When Au_Co in Co2CuSi2 [P4/mbm, tetragonal] (1 out of 12) is calculated with HSE06, the near-Fermi-level density of states (DOS, window half-width ≈ 0.4 eV) is 0.203 states/eV per atom.
We ran r²SCAN+rVV10 on Ta_Sc in thortveitite-type scandium pyrosilicate (1 out of 6) and found that its computed largest gap near EF is 4.012 eV and its computed energy of the lowest unoccupied state relative to the highest occupied state is 0.310 eV.
When a (010)-oriented GaAl2AsSb2 surface [Cm, monoclinic] (4.2 Å thick) is calculated with PBEsol, the ionization potential (IP) is 5.2 eV.
When Bi_Sb in Ca2Pd6Sb3 [P31m, trigonal] (1 out of 9) is calculated with r2SCAN, the near-Fermi-level density of states (DOS, window half-width ≈ 0.4 eV) is 0.356 states/eV per atom.
When a (100)-oriented Pb4SnTe5 surface [I4/mmm, tetragonal] (4.5 Å thick) is calculated with HSE06, the electron affinity (EA) is 3.4 eV.
When neutral V_Sb (site 3 of 3) in AgSn2Sb3 [Cc, monoclinic] (36-atom supercell) is calculated with optB88-vdW, the near-Fermi-level density of states (DOS, window half-width ≈ 0.4 eV) is 0.250 states/eV per atom.
When TaSi7C8 [R3m] is calculated with PET-OMAD-S (machine-learned potential), the single-crystal elastic constant C44 is 60.78 GPa and the Poisson's ratio (Voigt–Reuss–Hill average) is 0.273.
We ran r²SCANh on Sb substituting for S in Ga2S2Te [I41md] (1 in 12) and found that its computed energy of the lowest unoccupied state relative to the highest occupied state is 0.000 eV.